Simulation summary

Task: estimate the r2SCAN+rVV10 result for the (111) anti-Th3P4-type Gd4Sb3 surface.
Answer: surface energy σ 1.24 J/m^2

Q: What does r²SCAN give for the (111) surface of Sc4Ni3Ir in Im-3m (no spin)?
A: The surface energy σ is 1.80 J/m^2.

Task: estimate the r²SCAN result for the (01-12) Ag5Pd3 surface in R-3m.
Answer: surface energy σ 1.29 J/m^2

Q: What does r2SCAN+rVV10 give for the (101) SrGe2P2 surface in P42mc (remark: may be polar)?
A: The surface energy σ is 0.89 J/m^2.